DFT results

| Formula | Space group | Case | Method | Root-mean-square displacement of Zr along one axis at 0 K by HSE06 [Å] | Root-mean-square displacement of Zr along one axis at 298 K by HSE06 [Å] |
|---|---|---|---|---|---|
| O6 Pb1 Ta1 Tl1 Zr1 | #160 | element: Zr | harmonic phonons in HSE06 (as a correction to r2SCAN's) | 0.0333 | 0.069 |